First-principles data

| crystal | symmetry | system | observed | functional | remark | result |
|---|---|---|---|---|---|---|
| Zr4Ti2TaBi | Amm2 | - | - | MACE-MPA-0 (machine-learned potential) | - | V/N 20.9 A^3/atom |
| orthorhombic Sc2TaFe2 | Cmmm | - | - | r2SCAN+rVV10 | - | density of states within about 0.2 eV of the Fermi energy 0.522 states/eV per atom |
| tetragonal MoCo4Ga3 | P4/mmm | - | - | PET-OMat-S (machine-learned potential) | without LO-TO splitting | highest-frequency Γ mode without LO–TO splitting 253 1/cm |
| rhombohedral In3GaAl3P7 | R3m | - | - | evGW0@r2SCAN | - | calculated E_g (direct) 2.191 eV |
| tetragonal MgHgGe2As4 | I-4 | - | - | GAM | - | elastic stiffness coefficient c44 34.43 GPa; Poisson's ratio (Voigt–Reuss–Hill average) 0.251; polycrystalline P-wave velocity 3.913 km/s; S-wave velocity of the polycrystalline material 2.257 km/s; θ_D^el 248.7 K |
| monoclinic SrV3O8 | P21/m | - | - | r2SCAN | - | net magnetic moment μ 0.08 μB per atom |
| rhombohedral CuO | R3m | - | CuO (tenorite, C2/c): density 6.508 g/cm³ (299 K) | r2SCAN | - | D_calc 5.921 g cm⁻³; average nearest-neighbour interatomic distance 1.916 Å; a 3.119 Å; average distance from the Cu site to its 4 nearest neighbors 1.937 Å |
| tetragonal CsO2 | - | (001) plane strained biaxially by +1.2% | - | LAK | - | mean carrier speed at the Fermi energy 0.938 10⁵ m/s |
| orthorhombic NiPd4In | Cmmm | pressurized to 1.5 GPa | - | r2SCAN+rVV10 | - | net magnetic moment μ 0.19 μB per atom |
| Al5As4P | I-4 | - | - | PBEsol | - | bulk modulus K 75 GPa |
| MoRu2Ni | P4/mmm | -0.8% uniaxial strain along [100] | - | r2SCAN | - | unit cell dimension c 3.668 Å; D_calc 11.20 g cm⁻³; average nearest-neighbour interatomic distance 2.634 Å; shortest Mo–neighbor distance in the first coordination shell 2.634 Å; first-shell Mo bond distance (max.) 2.686 Å; average lateral strain 0.254 % |
| tetragonal Ba2Pd4As3Sb | P-4m2 | - | - | HSE06 | doubtful: it includes the strain energy of another functional's geometry | ΔE_f -0.89 eV atom⁻¹ |
| trigonal Pb6Se5Te | P-3m1 | - | - | PBEsol | doubtful: the gap is so narrow that the bands may be inverted | hole effective mass m_h* harmonically averaged over directions 0.100 m0 |
| tetragonal AgZnNbO4 | I-4 | (001) plane strained biaxially by +0.75% | - | HSE06 | - | average electron effective mass 0.62 m0 |
| weberite-type Gd3NbO7 | C2221 | - | - | PBEsol | - | a 7.549 Å; lattice constant b 10.55 Å; unit cell dimension c 7.478 Å; D_calc 7.545 g cm⁻³; average nearest-neighbour interatomic distance 2.103 Å; shortest Nb–neighbor distance in the first coordination shell 1.915 Å |
| rhombohedral ZnIn4P4S | R3m | - | - | r2SCAN | - | calculated E_g (direct) 0.989 eV |